Compound & Symmetry & Case & Method & Remark & Substitution energy [eV] \\
\hline
alpha-calcium fluoride & - & W-on-Ca substitution, 1 in 8 & DFT (r2SCAN) & - & 10.86 \\
Ta2Si & I4/mcm & Cu substituting for Si, 1 in 8 & r2SCAN+SOC & - & 1.36 \\
monoclinic CaO9Ru2Sr3 & P2_1/c & Zr-on-Sr substitution (site 3 of 3), 1 in 12 & MACE-MPA-0 (machine-learned potential) & not the ground state & -1.74 \\
trigonal Ag2F6Ir & P-31m & Pb-on-Ag substitution, 1 in 6 & N12 & doubtful: it includes the strain energy of another functional's geometry & -2.71 \\
trigonal Mo3N5TaW & P3m1 & Cr-on-W substitution, 1 in 4 & PET-OMat-S (machine-learned potential) & - & -0.78 \\
K2Li2ZrTe4 & C2 & Hf substituting for Zr, 1 in 4 & DFT (r2SCAN) & - & 0.17 \\
tetragonal HfIn2 & P4/mmm & Hg-on-In substitution, 1 in 16 & DFT (LDA) & doubtful: it includes the strain energy of another functional's geometry & 0.14 \\
tetragonal CdHg2MgTe4 & I-42m & Zn-on-Hg substitution, 1 in 8 & DFT (PBEsol) & - & -0.46 \\
rhombohedral Hf3N8Sc4Ta & R-3m & O-on-N substitution (next to 3 Hf and 3 Sc), 1 in 16 & DFT (r2SCAN) & - & -1.48 \\
tetragonal AuO & I4_1/a & S-on-O substitution, 1 in 16 & DFT (LDA) & doubtful: it includes the strain energy of another functional's geometry & 0.42 \\
tetragonal CuMo & P4/mmm & Nb-on-Mo substitution, 1 in 16 & mBEEF & doubtful: it includes the strain energy of another functional's geometry & -0.32 \\
trigonal CrMo2N4Nb & P3m1 & B-on-N substitution (next to 6 Mo), 1 in 16 & DFT (r2SCAN) & - & 0.37 \\
monoclinic Al2In3P3Sb2 & Cm & Si-on-P substitution (site 3 of 3), 1 in 9 & DFT (PBEsol) & - & 1.51 \\
rhombohedral Al6La2PtSi4 & R-3m & Ga-on-Si substitution (site 1 of 2), 1 in 16 & DFT (r2SCAN) & - & 0.02 \\
hexagonal AsC2SbZr4 & P-6m2 & Zn-on-As substitution, 1 in 4 & DFT (PBEsol) & - & 2.22 \\
monoclinic O5PW & C2/c & F-on-O substitution (site 2 of 3), 1 in 20 & DFT (PBEsol) & - & 1.20 \\